{"formula": "reaction RuO₂(OH)(g) + e⁻ → RuO(OH)⁺(g) + O(g) + 2e⁻", "xc": "B2GP-PLYP-D3(BJ)//ωB97X-D3(BJ)", "remark": "not checked against measurements", "thermochemical onset at 0 K [eV]": 13.27}
{"formula": "gas-phase dissociative ionization e⁻ + GaMe(NH2) → Ga(NH2) + CH3⁺ + 2 e⁻", "xc": "PBE0-D3(BJ)//ωB97X-D3(BJ)", "remark": "not checked against measurements", "thermochemical onset at 0 K [eV]": 11.14}